Calculated properties

PBEsol ΔSCF on r²SCAN+rVV10 geometries gives a surface W atom (bonded to 10 W, and to N of the adsorbate; 0.1 Å above the adsorbate-free surface's top heavy atom; one of 2 alike) beside the adsorbed product of the step NMe2* → MeN=CH2* + H* (earlier: NMe2 is adsorbed alone) on clean W(110) (0.88 nm⁻² coverage) (remark: its lab check passed, but had no case like this; the product may have lower forms) a core-level W 4f7/2 binding energy (from the Fermi level, calibrated to one measured line) of 31.29 eV and a core-level W 4f7/2 binding-energy shift (relative to the substrate's own line) of -0.10 eV.